First-principles data

Within rSCAN, IrSn₂ (space group Fm-3m, No. 225) is found to have a formation energy of -0.3 eV per atom.
Within MS2, Sc₄GeSe₃ (space group Cmmm, No. 65) (remark: doubtful: it includes the strain energy of another functional's geometry) is found to have a formation energy of -1.5 eV per atom.
Within PET-OMAD-S (machine-learned potential), Ga₄AsTe₃ (space group Cmmm, No. 65) is found to have a formation energy of -0.2 eV per atom.
In₅GaN₃As₃ (space group P3m1, No. 156) was studied in MACE-MPA-0 (machine-learned potential), where its formation energy equals 0.3 eV per atom.